## Al3Ba3As5 (R-3c)
r²SCAN+rVV10 results
bandgap pressure coefficient αP: -26.7 meV/GPa
calculated volumetric deformation potential of the energy gap: 1.07 eV
calculated direct band gap deformation potential ∂Eg,dir/∂ln V: 0.82 eV
bulk modulus: 40.2 GPa

## HfB4H16 (P-43m)
r²SCAN+rVV10 results
bandgap pressure coefficient αP: -274 meV/GPa
calculated volumetric deformation potential of the energy gap: 2.26 eV
calculated direct band gap deformation potential ∂Eg,dir/∂ln V: 2.26 eV
bulk modulus: 8.2 GPa

## Ga2Bi2BaO7 (C2)
r²SCAN results
bandgap pressure coefficient αP: -85.1 meV/GPa
calculated volumetric deformation potential of the energy gap: 2.93 eV
calculated direct band gap deformation potential ∂Eg,dir/∂ln V: 2.37 eV
bulk modulus: 34.4 GPa

## Nd4MnOSe6 (P63mc)
r²SCAN results
remark: 4f levels left out; 4f moments left out
bandgap pressure coefficient αP: -38.8 meV/GPa
calculated volumetric deformation potential of the energy gap: 2.78 eV
calculated direct band gap deformation potential ∂Eg,dir/∂ln V: 2.21 eV
volume scaling exponent of the magnetic moment: 0.13
bulk modulus: 71.6 GPa